First-principles data

* amorphous indium-zinc oxide (2:1 In:Zn), O atom (bonded to 3 In and 1 Zn; 3.22 Å from the defect) at an O vacancy (charge +2; the missing O was bonded to 3 In; nearest metals In at 2.4 Å, In at 2.5 Å, Zn at 2.8 Å, In at 3.2 Å and In at 3.4 Å): DFT (r2SCAN) (remark: such values missed their lab check; a learned potential made the glass) nuclear quadrupole coupling constant C_Q of ¹⁷O -1.09 MHz, quadrupole asymmetry parameter η 0.69
* amorphous Ga-Zn oxide (Ga:Zn = 1:1), O atom (bonded to 1 Ga and 2 Zn at 1.81 to 2.02 Å), defect-free, quenched sample 3: LAK on r2SCAN geometries (remark: such values missed their lab check; a learned potential made the glass) nuclear quadrupole coupling constant C_Q of ¹⁷O 3.10 MHz
* amorphous indium-gallium oxide (1:2 In:Ga), O atom (bonded to 2 In and 1 Ga; 2.36 Å from the defect) at an O vacancy (charge +2; the missing O was bonded to 2 In and 1 Ga; nearest metals Ga at 2.0 Å, In at 2.1 Å, In at 2.5 Å, In at 3.0 Å and In at 3.2 Å): DFT (r2SCAN) (remark: such values missed their lab check; a learned potential made the glass) nuclear quadrupole coupling constant C_Q of ¹⁷O 5.74 MHz, quadrupole asymmetry parameter η 0.25
* Ga2O3 in the amorphous state, O atom (bonded to 3 Ga at 1.84 to 1.98 Å) (the higher in coupling of 2 such), no defects, quench #5: r2SCAN with semicore states (remark: such values missed their lab check; a learned potential made the glass) nuclear quadrupole coupling constant C_Q of ¹⁷O 6.82 MHz
* amorphous In-Ga-Zn oxide (In:Ga:Zn = 5:1:6), O atom (bonded to 1 In and 3 Zn; 3.19 Å from the defect) at interstitial H (charge -1; as H on metal; nearest metals Zn at 1.6 Å, In at 2.0 Å, In at 3.3 Å, In at 3.3 Å and Zn at 3.4 Å): LAK on r2SCAN geometries (remark: such values missed their lab check; a learned potential made the glass; usually not the lowest form at this charge; the sign means little, as η is near 1) nuclear quadrupole coupling constant C_Q of ¹⁷O -1.78 MHz
* amorphous In-Ga oxide (In:Ga = 3:1), O atom (bonded to 3 In and 1 Ga at 1.95 to 2.45 Å), defect-free, quenched sample 7: r2SCAN with semicore states (remark: such values missed their lab check; a learned potential made the glass) nuclear quadrupole coupling constant C_Q of ¹⁷O -1.93 MHz
* amorphous gallium-zinc oxide (2:1 Ga:Zn), O atom (neighbours Ga at 1.83 Å (which has 4 O), Ga at 1.94 Å (5 O), Ga at 1.95 Å (4 O); 2.88 Å from the defect) at interstitial H (charge -1; as H on metal; nearest metals Ga at 1.6 Å, Zn at 2.5 Å, Zn at 3.0 Å, Zn at 3.1 Å and Zn at 3.2 Å): DFT (r2SCAN) (remark: such values missed their lab check; a learned potential made the glass; usually not the lowest form at this charge) nuclear quadrupole coupling constant C_Q of ¹⁷O 3.73 MHz, quadrupole asymmetry parameter η 0.79
* a-In–Ga–Zn–O with cation ratio In:Ga:Zn = 3:1:2, O atom (bonded to 1 In, 1 Ga and 1 Zn; 2.89 Å from the defect) at an O vacancy holding one H (charge +1; as H on metal; the missing O was bonded to 3 In and 1 Ga; nearest metals Ga at 1.9 Å, In at 2.2 Å, In at 2.3 Å, In at 2.7 Å and Zn at 3.0 Å): HSE06 on r2SCAN geometries (remark: such values missed their lab check; a learned potential made the glass) nuclear quadrupole coupling constant C_Q of ¹⁷O 6.06 MHz
* a-In–Ga–Zn–O with cation ratio In:Ga:Zn = 1:3:2, O atom (of a hydroxyl; neighbours Ga at 1.95 Å (which has 5 O), Ga at 1.99 Å (5 O); H at 0.974 Å; 0.97 Å from the defect) at interstitial H (charge +1; as a hydroxyl; nearest metals Ga at 2.5 Å, Ga at 2.5 Å, Ga at 3.3 Å, Zn at 3.4 Å and Ga at 3.5 Å): DFT (r2SCAN) (remark: such values missed their lab check; a learned potential made the glass) nuclear quadrupole coupling constant C_Q of ¹⁷O 8.57 MHz, quadrupole asymmetry parameter η 0.57
* a-In–Ga–Zn–O with cation ratio In:Ga:Zn = 4:1:1, O atom (bonded to 2 In and 1 Zn; 2.99 Å from the defect) at an O vacancy with one H 4.0 Å away (charge -1; as H on metal; the missing O was bonded to 4 In; the metals nearest to the vacant site are In at 1.7 Å, In at 1.9 Å, In at 2.0 Å, Zn at 3.7 Å and Ga at 3.8 Å): HSE06 on r2SCAN geometries (remark: such values missed their lab check; a learned potential made the glass; metals trap two of the electrons, and in HSE06 such forms are almost never as stable as charge +1) nuclear quadrupole coupling constant C_Q of ¹⁷O 5.88 MHz
* a-In–Ga–Zn–O with cation ratio In:Ga:Zn = 1:4:1, O atom (bonded to 1 In, 1 Ga and 1 Zn; 3.26 Å from the defect) at an O vacancy holding two H (charge +2; as one H on metal and a hydroxyl; the missing O was bonded to 1 In, 1 Ga and 1 Zn; nearest metals Ga at 2.1 Å, Zn at 2.2 Å, In at 2.7 Å, Ga at 2.8 Å and Zn at 3.1 Å): LAK on r2SCAN geometries (remark: such values missed their lab check; a learned potential made the glass) nuclear quadrupole coupling constant C_Q of ¹⁷O 4.64 MHz
* InGaZnO4 in the amorphous state, O atom (bonded to 1 In and 2 Ga; 2.31 Å from the defect) at an O vacancy with one H 2.4 Å away (charge -1; as H on metal; the missing O was bonded to 3 In and 1 Ga; the metals nearest to the vacant site are Ga at 1.4 Å, In at 1.9 Å, In at 2.1 Å, In at 2.5 Å and Ga at 3.4 Å): DFT (r2SCAN) (remark: such values missed their lab check; a learned potential made the glass; it may ionize in a larger cell; metals trap two of the electrons, and in HSE06 such forms are almost never as stable as charge +1) nuclear quadrupole coupling constant C_Q of ¹⁷O 6.17 MHz, quadrupole asymmetry parameter η 0.24
* amorphous In-Zn oxide (In:Zn = 1:2), O atom (bonded to 2 In and 2 Zn; 3.29 Å from the defect) at interstitial H (charge -1; as H on metal; nearest metals Zn at 1.6 Å, Zn at 1.7 Å, Zn at 3.2 Å, Zn at 3.2 Å and Zn at 3.2 Å): DFT (r2SCAN) (remark: such values missed their lab check; a learned potential made the glass; usually not the lowest form at this charge) nuclear quadrupole coupling constant C_Q of ¹⁷O 4.60 MHz, quadrupole asymmetry parameter η 0.21
* a-In–Ga–Zn–O with cation ratio In:Ga:Zn = 2:3:1, O atom (bonded to 3 In and 1 Ga; 3.71 Å from the defect) at interstitial H (charge +1; as a hydroxyl; nearest metals Ga at 2.3 Å, Zn at 2.5 Å, In at 2.6 Å, Ga at 3.0 Å and In at 3.2 Å): LAK on r2SCAN geometries (remark: such values missed their lab check; a learned potential made the glass; the sign means little, as η is near 1) nuclear quadrupole coupling constant C_Q of ¹⁷O 1.81 MHz
* amorphous indium-zinc oxide (1:5 In:Zn), O atom (bonded to 4 Zn; 3.18 Å from the defect) at an O vacancy holding two H (charge +2; as one H on metal and a hydroxyl; the missing O was bonded to 2 In and 2 Zn; nearest metals Zn at 1.9 Å, Zn at 1.9 Å, In at 2.6 Å, In at 2.9 Å and Zn at 3.3 Å): DFT (r2SCAN) (remark: such values missed their lab check; a learned potential made the glass) nuclear quadrupole coupling constant C_Q of ¹⁷O -1.76 MHz, quadrupole asymmetry parameter η 0.64
* amorphous indium-gallium oxide (1:5 In:Ga), O atom (bonded to 1 In and 2 Ga; 3.93 Å from the defect) at interstitial H (charge -1; as a hydroxyl; nearest metals Ga at 2.4 Å, Ga at 2.5 Å, In at 2.6 Å, Ga at 3.0 Å and Ga at 3.1 Å): HSE06 on r2SCAN geometries (remark: such values missed their lab check; a learned potential made the glass; metals trap two of the electrons, and in HSE06 such forms are almost never as stable as charge +1) nuclear quadrupole coupling constant C_Q of ¹⁷O 4.70 MHz
* In2O3 in the amorphous state, O atom (bonded to 4 In at 2.11 to 2.24 Å), no defects, quench #7: LAK on r2SCAN geometries (remark: such values missed their lab check; a learned potential made the glass) nuclear quadrupole coupling constant C_Q of ¹⁷O -1.28 MHz
* amorphous indium-gallium oxide (2:1 In:Ga), O atom (bonded to 2 In and 1 Ga; 3.91 Å from the defect) at interstitial H (charge +1; as a hydroxyl; nearest metals Ga at 2.4 Å, Ga at 2.4 Å, Ga at 2.4 Å, In at 2.8 Å and In at 2.9 Å): LAK on r2SCAN geometries (remark: such values missed their lab check; a learned potential made the glass) nuclear quadrupole coupling constant C_Q of ¹⁷O 4.90 MHz
* amorphous gallium-zinc oxide (5:1 Ga:Zn), O atom (bonded to 3 Ga; 3.12 Å from the defect) at an O vacancy holding one H (charge -1; as H on metal; the missing O was bonded to 2 Ga and 1 Zn; nearest metals Ga at 1.4 Å, Ga at 1.8 Å, Zn at 2.8 Å, Ga at 3.2 Å and Ga at 3.3 Å): LAK on r2SCAN geometries (remark: such values missed their lab check; a learned potential made the glass; metals trap two of the electrons) nuclear quadrupole coupling constant C_Q of ¹⁷O 6.07 MHz
* a-In–Ga–Zn–O with cation ratio In:Ga:Zn = 3:1:1, O atom (bonded to 1 In and 2 Ga at 1.87 to 2.16 Å), no defects, quench #8: r2SCAN with semicore states (remark: such values missed their lab check; a learned potential made the glass) nuclear quadrupole coupling constant C_Q of ¹⁷O 5.19 MHz
* a-In–Ga–Zn–O with cation ratio In:Ga:Zn = 1:3:6, O atom (bonded to 3 Zn; 3.10 Å from the defect) at an O vacancy (charge 0; the missing O was bonded to 1 Ga and 3 Zn; nearest metals Ga at 1.6 Å, Zn at 1.7 Å, Zn at 1.8 Å, Zn at 2.7 Å and Zn at 3.0 Å): HSE06 on r2SCAN geometries (remark: such values missed their lab check; a learned potential made the glass) nuclear quadrupole coupling constant C_Q of ¹⁷O 5.45 MHz
* amorphous In-Zn oxide (In:Zn = 5:1), O atom (bonded to 4 In; 2.96 Å from the defect) at an O vacancy (charge 0; the missing O was bonded to 3 In; nearest metals In at 1.7 Å, In at 1.8 Å, In at 2.1 Å, In at 3.5 Å and In at 3.8 Å): LAK on r2SCAN geometries (remark: such values missed their lab check; a learned potential made the glass; it may ionize in a larger cell) nuclear quadrupole coupling constant C_Q of ¹⁷O 2.31 MHz
* amorphous In-Ga-Zn oxide (In:Ga:Zn = 2:1:1), O atom (bonded to 1 In, 1 Ga and 1 Zn; to 1 In, 2 Ga and 1 Zn without the defect; 2.32 Å from the defect) at an O vacancy with one H 2.2 Å away (charge -1; as H on metal; the missing O was bonded to 1 In and 2 Ga; the metals nearest to the vacant site are Ga at 1.0 Å, Ga at 1.8 Å, In at 2.7 Å, In at 3.0 Å and Zn at 3.4 Å): LAK on r2SCAN geometries (remark: such values missed their lab check; a learned potential made the glass; metals trap two of the electrons, and in HSE06 such forms are almost never as stable as charge +1) nuclear quadrupole coupling constant C_Q of ¹⁷O 3.20 MHz
* a-In–Ga–Zn–O with cation ratio In:Ga:Zn = 2:1:3, O atom (bonded to 3 In and 1 Zn; 2.59 Å from the defect) at interstitial H (charge -1; as H on metal; nearest metals In at 1.9 Å, In at 2.5 Å, In at 2.5 Å, Zn at 2.5 Å and Ga at 2.7 Å): LAK on r2SCAN geometries (remark: such values missed their lab check; a learned potential made the glass; usually not the lowest form at this charge) nuclear quadrupole coupling constant C_Q of ¹⁷O 1.29 MHz